First-principles data

Compound  Symmetry  System  Functional  Formation energy [eV/atom]  observed
tetragonal LiCuFe2Se4  P-42m  -  r2SCAN  -0.6  -
rhombohedral Tl3ScBr6  R-3  -  r2SCAN+rVV10  -1.3  -
trigonal Ta3WC4  P3m1  -  r2SCAN  -0.5  -
tetragonal LiFeCoGe  I-4m2  -  r2SCAN  0.0  -
cubic Pd4In3Ga  Pm-3m  -  r2SCAN  -0.3  -
rhombohedral Cs2SrCeCl6  R-3m  -  r2SCAN  -2.4  -
tetragonal RbCrF4  P4/mmm  -  r2SCAN+U  -3.1  -
monoclinic K2NaCoCl6  C2/m  -  r2SCAN+rVV10  -1.7  -
orthorhombic PaMnSi2  Pnma  -  r2SCAN  -0.5  -
Ge2Te  P-3m1  -  r2SCAN+rVV10  0.0  -
orthorhombic KSrI3  Cmcm  -  r2SCAN+rVV10  -1.9  -
InIrS3  Pna21  -  r2SCAN  -0.5  -
Li5Mn3F12  P1  -  r2SCAN+U  -3.0  -
trigonal Eu3BrCl5  P3m1  -  r2SCAN+rVV10  -2.7  -
rhombohedral Ba8PdTe5O24  R3m  -  r2SCAN  -2.1  -
tetragonal MnCo2B  I-4  -  r2SCAN  -0.2  -
orthorhombic GaSCl  Pca21  -  r2SCAN+rVV10  -1.1  -
cubic NaRa2IO6  Fm-3m  -  r2SCAN  -2.0  -
monoclinic MoTeS  P21/m  -  r2SCAN+D4  -0.6  -
hexagonal BiCrCl6  P63  -  r2SCAN+U+rVV10  -1.2  -
rhombohedral LiSmS2  R-3m  -  PBEsol  -1.8  -
rhombohedral Li2UZrSe4  R-3m  -  r2SCAN  -1.5  -
tetragonal NpZrF8  I4122  -  r2SCAN  -4.0  -
tetragonal Ba2HgSe2  P4/nmm  -  HSEsol  -1.8  -
tetragonal Co2BeSi  P4/mmm  -  r2SCAN  -0.4  -
amakinite (ferrous hydroxide)  -  -  PBE  -0.9  formation enthalpy = -569 kJ/mol (298 K, precipitate)
ThAlGe  I41md  -  r2SCAN  -0.6  -
Li6TeO6  R-3  no spin  PBE  -1.8  -
monoclinic NaNi2F6  C2  -  r2SCAN+rVV10  -2.3  -
rhombohedral Cu3SnS5  R3m  -  r2SCAN  -0.4  -
Ca3Al2Ge2  Immm  -  PBE  -0.5  -
CsNa5As2  Immm  -  r2SCAN+rVV10  -0.5  -